HfO2(1 0 0) (space group C2/m), 5.2 Å film by DFT-LDA → ionisation energy 7.19 eV
ordered Hg0.5Zn0.5S (space group Pmn21) by GGA-PBEsol → theoretical Eg^dir 0.456 eV
Cs2ZnSnSe4 (space group I-42m) by HSE → theoretical Eg 2.73 eV
Sc3Cu2Al (space group P4/mmm) by GGA-PBEsol → theoretical Eg 0.00 eV
Sr3SiO5 (space group P4/ncc), O-site Se (SeO) (5-fold site), 1 in 20 by r2SCAN+D3(BJ)-ATM → substitutional energy 3.28 eV
L12 TiIr3, Ti-site Ag (AgTi), 1 in 8 by HSE → density of states N(E) averaged over approximately EF ± 0.4 eV 0.622 states/eV per atom
ordered MgS0.5Se0.5(1 0 0) (space group Pmmn), 7.5 Å film by TPSS (remark: doubtful: it includes the strain energy of another functional's geometry) → E_surf 0.82 J/m²
ordered Cs0.5Rb1.5LiSb (space group Pm) by vdW-DF-C09 (remark: doubtful: it includes the strain energy of another functional's geometry) → E_form -0.58 eV atom⁻¹
D024 TiPt3, Pt-site Li (LiPt) (site 2 of 2), 1 in 24 by HSE → substitutional energy 0.38 eV
ZrSn2PtSe8 (space group C2), sheet, 2 layers by r2SCAN+rVV10 → EA 5.07 eV
CrOF3 (space group P41), neutral F monovacancy (VF) (site 2 of 3), 40-atom cell by GGA-PBEsol → net spin magnetic moment per cell 9 Bohr magnetons
PuIn(1 1 0) (space group P4/mmm), 11.0 Å film by PBEsol+SOC (remark: doubtful: the cells may be in different spin or electronic states, so their differences needn't come from the stated change) → net magnetic moment μ 2.61 μ_B/atom
Cs2MnBr6 (space group Fm-3m) by r²SCAN → net magnetic moment μ 0.33 μ_B/atom
SrIn2I4 (space group C2/m), (100) surface, 12.2 Å film by r2SCAN+SOC → E_surf 0.05 J/m²
Ta3Nb3AsP5 (space group P1), W substituting for Ta (next to 4 As and 2 P), 1 in 12 by HSE → substitutional energy 1.25 eV
Cu4Zn3 (space group I4/mmm), Zn-site Mg (MgZn) (next to 6 Cu and 8 Zn), 1 in 15 by HISS → density of states N(E) averaged over approximately EF ± 0.4 eV 0.200 states/eV per atom